Simulation summary

W<sub>2</sub>NiLa<sub>2</sub>Ba<sub>2</sub>O<sub>12</sub> [R-3m]
functional: r2SCAN+U
gap slope with pressure: -9.8 meV/GPa
calculated gap slope with log volume: 1.21 eV
calculated least direct gap slope with log volume: 1.11 eV
log moment slope with log volume: -0.04
hydrostatic bulk modulus: 124 GPa

CsN<sub>2</sub>H<sub>5</sub> [Pnma]
functional: r2SCAN meta-GGA
volume: 12.1 Å³/atom

YPdPb [P-62m]
functional: r2SCAN meta-GGA
electrons per atom (filled shells, Y 4d): 2.0
band centre from the Fermi level (filled shells, Y 4d): -2.39 eV
electrons per atom (filled shells, Pd 4d): 9.3
band centre from the Fermi level (filled shells, Pd 4d): -3.44 eV
electrons per atom (filled shells, Pb 6s): 1.5
band centre from the Fermi level (filled shells, Pb 6s): -9.21 eV

Au<sub>3</sub>PdSr<sub>6</sub> [P2<sub>1</sub>/m]
functional: r2SCAN meta-GGA
nearest neighbours (Pd–Au): 2.92 Å
nearest neighbours (Au–Au): 2.95 Å
nearest neighbours (Sr–Au): 3.12 Å
nearest neighbours (Sr–Pd): 3.17 Å

Mn<sub>3</sub>Ba<sub>4</sub>O<sub>10</sub> [Cmce]
functional: r2SCAN+U
gap slope with pressure: 13.5 meV/GPa
calculated gap slope with log volume: -1.50 eV
calculated least direct gap slope with log volume: -1.63 eV
log moment slope with log volume: 0.35
hydrostatic bulk modulus: 111 GPa

Ga<sub>5</sub>Rh [I4/mcm]
functional: r2SCAN meta-GGA
formation energy: -0.32 eV/atom

Y3Fe8Ni [R-3m]
functional: r2SCAN meta-GGA
mean Bader basin volume (Y): 15.1 Å³
mean Bader basin volume (Fe): 15.6 Å³
mean Bader basin volume (Ni): 17.4 Å³

BaGe2 [Pnma]
functional: r2SCAN meta-GGA
gap slope with pressure: -70.6 meV/GPa
calculated gap slope with log volume: 2.23 eV
calculated least direct gap slope with log volume: 1.71 eV
hydrostatic bulk modulus: 31.5 GPa

NpBi<sub>2</sub>Cs<sub>3</sub>Se<sub>6</sub> [C2/m]
functional: HSE06 hybrid DFT
calculated band gap: 2.06 eV

LiAcPH [P4/nmm]
functional: r2SCAN shifted to the HSE06 gap
refractive index at long wavelengths: 2.95
electronic permittivity: 8.69
refractive index at 589 nm: 3.51
birefringence at long wavelengths: 0.041
birefringence at 589 nm: 0.338
onset of direct absorption at 1 per μm: 1.34 eV

AlGa<sub>2</sub>Nb [I-4m2]
functional: r2SCAN meta-GGA
volume: 15.7 Å³/atom

Ga<sub>4</sub>Pt<sub>6</sub>Y [P-6m2]
functional: r2SCAN meta-GGA
volume: 16.4 Å³/atom

NpPb<sub>2</sub>Li<sub>2</sub>O<sub>6</sub> [P-3]
functional: r2SCAN+rVV10
distance to the next valence band of its spin: 0.42 eV
distance to the valence top of the other spin: 0.36 eV

tetragonal Ca4AsNSe [I4mm]
functional: r2SCAN meta-GGA
electrons per atom (filled shells, Se 4p): 5.4
band centre from the valence band top (filled shells, Se 4p): -3.11 eV

In<sub>3</sub>Pd<sub>4</sub>Sc<sub>2</sub> [P-3m1]
functional: r2SCAN meta-GGA
formation energy: -0.75 eV/atom

AlNb<sub>3</sub>Ta<sub>2</sub> [Cmmm]
functional: r2SCAN meta-GGA
quadrupole coupling size (Al): 2.06 MHz
highest NQR line (Al): 0.559 MHz